{"compound": "hydrogen at the coincidence-lattice interface of copper (111) with the oxygen-terminated (0001) face of α-quartz SiO2", "system": "one solute atom per 0.66 nm², matched at 4:1 surface cells, rotated by 0°, SiO2 strained by 2.8% and 2.8%", "method": "RPBE", "remark": "not checked against measurements; an idealized interface, with no sites tried inside the SiO2", "E_seg,min (from a bulk Cu interstitial site, negative if bound) [eV]": -1.19}
{"compound": "C at the Ta-terminated Cu(111)/B1-TaN(111) coincidence interface", "system": "one solute atom per 0.72 nm², matched at 13:9 surface cells, rotated by 13.9°, TaN strained by -2.3% and -2.3%", "method": "DFT (PBEsol)", "remark": "not checked against measurements; an idealized interface, with no sites tried inside the TaN; the partner has distorted", "E_seg,min (from a bulk Cu interstitial site, negative if bound) [eV]": -2.00}